First-principles data

At the DFT-r2SCAN level, tetragonal Al3Ru2 in I4/mmm (-4.5% (110) biaxial strain) shows a lowest optical phonon frequency at Γ (imaginary shown as negative) of 138.0 cm⁻¹.
At the DFT-HSE06 level, orthorhombic MoGeSi in Cmmm shows a lowest optical phonon frequency at Γ (imaginary shown as negative) of 172.0 cm⁻¹.